Calculated properties

Formula, Symmetry, System, Method, Remark, Result
Be2HgZnSe4, Cm, "(010) surface, 3.9 Å film", CHGNet 0.3.0 (machine-learned potential), -, E_surf 0.17 J/m^2
LaNiRuGe2, I-4m2, "neutral Ni-on-Ru antisite, 25-atom cell", HSE06, -, density of states within about 0.4 eV of the Fermi energy 0.392 states/eV per atom
HfTi2C2N, P3m1, "(11-20) surface, 4.7 Å film", PBEsol, -, vacuum work function 3.75 eV
KLiSO4, #173, "chlorine atom occupying an oxygen lattice site (Cl(O)) (2-fold site), 1 in 24", PBEsol, -, net magnetic moment of the simulation cell (spin only) 1 μB; maximum local spin moment 0.185 μB
NaMoF6 (sodium molybdenum fluoride), #225, "(001)-oriented surface, 4.2 Å film", r2SCAN, -, ionization potential (IP) 5.93 eV
VCu3O6 (vanadium copper oxide), #36, "(100)-oriented surface, 7.9 Å film", HSEsol, -, computed band-gap energy 2.06 eV
YbNi2P2 (ytterbium nickel phosphide), #139, "(100)-oriented surface, 9.6 Å film", HSE06, -, computed band-gap energy 0.00 eV
KLiTlSb (potassium lithium thallium antimonide), #160, "(11-20)-oriented surface, 9.4 Å film", PBEsol, -, E_surf 0.38 J/m^2
NbSn3S8, P3m1, "I substituting for S (site 3 of 8), 1 in 24", rev-vdW-DF2, doubtful: it includes the strain energy of another functional's geometry, energy of substitution 0.52 eV
Ga3Al3As4Sb2, #25, "neutral gallium self-interstitial (Ga(i)), 24-atom cell, from the pure elements", HSE06, doubtful: it includes the strain energy of another functional's geometry, energy of formation 2.59 eV
intermetallic Ba5Sr4Mg (101), #123, 8.6 Å film, r2SCAN, -, density of states within about 0.2 eV of the Fermi energy 1.475 states/eV per atom
CsCl-type CoGa, -, "beryllium atom occupying a cobalt lattice site (Be(Co)), 1 in 16", r2SCAN, doubtful, density of states within about 0.4 eV of the Fermi energy 0.421 states/eV per atom; degree of spin polarisation around EF 20.98 %; net magnetic moment of the simulation cell (spin only) 5.536 μB; maximum local spin moment 0.911 μB
FrNa2P, Pmmn, -, PBEsol, -, bulk modulus K 16 GPa
intermetallic TaW7, #166, "neutral boron in an interstitial position (B(i)), 32-atom cell, W-rich", PBEsol, -, energy of formation 2.17 eV
H4MnO2Cl2, #12, "sulfur atom occupying a chlorine lattice site (S(Cl)), 1 in 8", PBEsol, not the ground state; doubtful: the cell isn't fully relaxed, energy of substitution 1.64 eV
HfTaSSe3, #156, "iodine atom occupying a sulfur lattice site (I(S)), 1 in 4", r2SCAN, "doubtful: the average over energy may be far from the value at the Fermi level itself, and can even change the other way", density of states within about 0.4 eV of the Fermi energy 0.287 states/eV per atom
gamma′-Ni3Al, -, -, PBEsol+DMFT, -, maximum PM-phase persistent d-shell moment 0.152 μB; maximum instantaneous local moment of a d shell 0.998 μB
intermetallic ScPt12Sn3, #123, -, r2SCAN, -, density of states within about 0.4 eV of the Fermi energy 0.418 states/eV per atom
MgZn7O8, Cm, "neutral Zn vacancy (site 5 of 7), 32-atom cell, from the pure elements", r2SCAN, -, energy of formation 6.09 eV
U2N2Te, I4/mmm, "(101) surface, 11.0 Å film", r2SCAN, doubtful: it includes the strain energy of another functional's geometry, E_surf 1.09 J/m^2
intermetallic La2ScPt4Al3, #115, "neutral scandium-on-platinum antisite (Sc(Pt)) (site 1 of 3), 30-atom cell, from the pure elements", r2SCAN, -, energy of formation 2.12 eV
ZnIn2S2Se2, #1, "arsenic atom occupying a selenium lattice site (As(Se)) (site 2 of 2), 1 in 10", LDA, doubtful, computed maximum bandgap in the neighbourhood of the Fermi energy 0.376 eV
intermetallic ZrPtCuAl (110), #216, 6.7 Å film, PBEsol, -, vacuum work function 4.19 eV
intermetallic ZrIrRhIn, #119, "nickel atom occupying an iridium lattice site (Ni(Ir)), 1 in 8", PBEsol, -, density of states within about 0.4 eV of the Fermi energy 0.373 states/eV per atom
intermetallic TaNb2Al, #123, -, PBEsol, -, density of states within about 0.4 eV of the Fermi energy 0.696 states/eV per atom
CsO3Br (11-20), #160, 16.1 Å film, HISS+SOC, -, electron affinity (EA) 1.26 eV
ordered Ba3Al0.5In1.5O6, #38, -, MACE-MPA-0 (machine-learned potential), -, ω_max(Γ) of the simulation cell 624.0 cm⁻¹
ordered YSc1.5Ga0.5N3, #12, "zirconium atom occupying a scandium lattice site (Zr(Sc)) (site 1 of 2), 16.7% Zr", r2SCAN, -, unit-cell parameter a 14.16 Å; cell parameter along the b axis 3.282 Å; c lattice constant 6.554 Å; average bond length at the dopant site (6 nearest neighbors) 2.252 Å; volumetric strain based on volume per atom 0.596 %
ordered KSn2Se0.5S3.5, #1, -, PBEsol, -, "hole effective mass (harmonic mean over directions) 2.243 m_e; energy of mixing ΔE_mix (reference states: KSn2Se4 and KSn2S4, both in space group Cm) 1.13 meV atom⁻¹"
Cs2HOCl (010), #11, 9.3 Å film, HSE06, -, E_surf 0.14 J/m^2
intermetallic Sc3ZrPd2 (110), #123, 9.3 Å film, v2-sregTM, -, vacuum work function 3.57 eV
intermetallic Ti2Rh9Zn, #123, "neutral rhodium-on-titanium antisite (Rh(Ti)), 48-atom cell, from the pure elements", PBEsol, -, energy of formation 2.51 eV